Simulation summary

When hydrolytic cleavage of the germanium–oxygen bond of the GeO₂ model compound Ge(OH)₂F-OGe(OH)₃ by H₃O⁺ in aqueous acid (3 extra explicit H2O, [etchant] = 1 M, associative pathway) is calculated with PBE0-D3(BJ)/SMD//B3LYP-D4 (remark: this method missed its lab check; the change with temperature is unreliable; probably too high, as the hydronium must stay beside the bond), the log10 of the Eyring rate per bond in s⁻¹ (80 °C, 1 mol/L of etchant) is 4.1 and the log10 of the Eyring rate per bond in s⁻¹ (160 °C, 1 mol/L of etchant) is 3.5.
When oxidation by aqueous peracetic acid (PAA) of the Ge–Ge bond in germanium modeled as a GeHF₂–GeH₃ cluster (3 extra explicit H2O, [etchant] = 1 M, multistep oxidation pathway) is calculated with LC-ωPBE-D3(BJ)/SMD//B3LYP-D4 (remark: this method missed its lab check; the change with temperature is unreliable; ωB97M-V's barriers for Ge and SiGe are far above those from measured etch rates), the log10 of the Eyring rate per bond in s⁻¹ (80 °C, 1 mol/L of etchant) is -9.1.